We ran HSE on N on O's site next to Zn on In's site in bixbyite In2O3 [Ia-3] (charge +2, spin 1, on the In site with 6 O at a mean 2.19 Å, about C1 symmetry, nucleus: In with 5 O at 2.10 to 2.17 Å, 2.64 Å from the atom with the most spin) and found that its e²Qq/h of ¹¹⁵In is 222 MHz, its asymmetry parameter η is 0.28, its Voronoi spin population of the atom is 0.016 electrons, its p-projected spin magnetization within the atom's PAW sphere is 0.004 electrons and its integrated d spin density inside the atomic PAW sphere is 0.007 electrons.